optB88-vdW//r²SCAN+rVV10 gives the reaction O-H* + HfCpCl3 → O-Hf(C5H5)Cl2* + HCl (HfCpCl3 = trichloro(cyclopentadienyl)hafnium) at a full inhibitor layer of butanethiol (bound by BuSH + OH* → C4H9S* + H2O; 3.3 per nm²), less one molecule per cell, on a-HfO2 with a surface OH coverage of 6.7 per nm² (simulation cell cross-section 1.19 nm²) (remark: not checked against measurements; one patch of a glass that a learned potential made) an ETS − E(separated reactants) of -0.75 eV, an ETS − EIS, with the adsorbed state as initial state (IS) of 0.80 eV, an ETS(inhibited) − ETS(uninhibited), each at its best site of 0.44 eV, a reaction energy to the adsorbed products, relative to the separated reactants of -1.03 eV and an overall reaction energy, separated reactants to separated products of -0.71 eV.